BiSF (11-20) surface [P6_3mc], 6.0 Å film | N12 | conduction band minimum below the vacuum level 3.2 eV
CsGaBr4 [Pnma], neutral Cs vacancy defect, 24-atom cell | HSE (remark: doubtful: differences from other cells or methods may come from unequal k-meshes, smearings or other settings) | total magnetization of the cell 1 μB | highest spin magnetic moment among all atomic sites 0.190 μB
beta-U2N3 (10-11) surface, 8.3 Å film | GGA-PBEsol | nearest-neighbor distance averaged over all atoms 2.232 angstrom | vertical distance between the film's topmost and bottommost nuclei 7.161 angstrom | shortest interatomic distance d_min 2.169 angstrom
Hf3Pt2PdZnIn2 [Amm2] | GGA-PBEsol | minimum optical phonon frequency ω_min at the Γ point (imaginary modes negative) 77.72 cm⁻¹
AuSnInSe3 [Cmcm], (010) surface, 13.9 Å film | r²SCAN | calculated E_gap 1.2 eV
InAsO4 [I41/amd], neutral In vacancy, 36-atom cell | GGA-PBEsol | highest spin magnetic moment among all atomic sites 0.487 μB
Cd4Zn4SSe7 [P3m1], neutral Se vacancy defect (site 7 of 7), 48-atom cell | r²SCAN | avg. 1NN radial relaxation around the defect (+ outward, − inward) -0.004 angstrom | largest displacement of a host atom 0.912 angstrom
chalcopyrite CdGeAs2, Ca at the Cd position, 1 in 10 | r²SCAN+D3(BJ)-ATM | energy of substitution -1.3 eV
SrZrGeO5 [C2/c], neutral Li interstitial, 32-atom cell, from the pure elements | MACE-MPA-0 (machine-learned potential) | defect formation enthalpy ΔH_f -0.8 eV
VW3 (110) surface [Fm-3m], 8.8 Å film | HSE (remark: doubtful: it includes the strain energy of another functional's geometry) | surface energy per unit area 3.6 J m-2
In3Ga9Al12Ge2As22 [Cm], far pair | r²SCAN (remark: doubtful: the reference from which the result counts may be unsound) | E(pair) − E(isolated defects) -0.617 eV
Cs4O5At [I4], neutral O vacancy defect (site 2 of 2), 30-atom cell, from the pure elements | HSE (remark: doubtful: it includes the strain energy of another functional's geometry) | defect formation enthalpy ΔH_f -0.1 eV
Ca2CdO3, film with its surfaces parallel to the (001) planes, about 10 Å thick ({110} on the underlying cubic axes), with Sr for the outermost Ca | HSE | calculated E_gap 2.2 eV
RhCuZn6 [Pmm2], neutral Rh vacancy defect, 32-atom cell | GGA-PBEsol | density of states N(E) averaged over approximately E_F ± 0.4 eV 0.297 states/eV per atom
AgCo3CuAl3 [P4mm] | r²SCAN | density of states N(E) averaged over approximately E_F ± 0.4 eV 0.430 states/eV per atom | DOS spin polarization near E_F -40.24 % | highest spin magnetic moment among all atomic sites 1.928 μB
Pb6STe5 (10-10) surface [P-3m1], 3.9 Å film | r²SCAN | conduction band minimum below the vacuum level 4.0 eV
Mg4B15Ge [P1], far pair | r²SCAN | lattice parameter a 7.351 angstrom | unit-cell edge length b 7.195 angstrom | cell parameter along the c axis 8.763 angstrom | d_min(Ge–Ge) 3.638 angstrom
Pt6Cu5Sb (001) surface [Immm], 5.9 Å film | r²SCAN | surface energy per unit area 2.1 J m-2
K3CuC4N4 [R3c] | RS-DDH | calculated widest band gap in the vicinity of the Fermi level 7.711 eV | calculated gap between the highest occupied and lowest unoccupied levels 7.711 eV
InAlS2 (010) surface [Ima2], 13.5 Å film | r²SCAN | surface energy per unit area 0.4 J m-2
K4Y2Sb2Se7I [Cm], far pair | r²SCAN+D3(BJ)+SOC (remark: doubtful: it includes the strain energy of another functional's geometry) | E(pair) − E(isolated defects) -0.620 eV
LiBeN (001) surface [P2_1/c], 7.1 Å film | PET-OMat-S (machine-learned potential) | surface energy per unit area 2.4 J m-2
SrZr2Pt2 [I4/mmm], neutral Sr interstitial, 25-atom cell | GGA-PBEsol (remark: doubtful: the average over energy may be far from the value at the Fermi level itself, and can even change the other way) | density of states N(E) averaged over approximately E_F ± 0.4 eV 0.604 states/eV per atom
ZrAuGa [Pnma] | r²SCAN+D3(BJ)-ATM | enthalpy of formation -0.7 eV/atom